Computed values

a single Cu adatom at an A-type step on Cu(111) with Al in every other edge site was studied in r2SCAN+rVV10 (remark: the added element's arrangement is assumed), where its nearest-neighbor Cu distance at the step foot equals 2.39 Å, its atoms-in-molecules (Bader) charge at the step foot equals -0.24 e and its Hirshfeld spin moment, absolute value, at the step's foot equals 0.00 μ_B.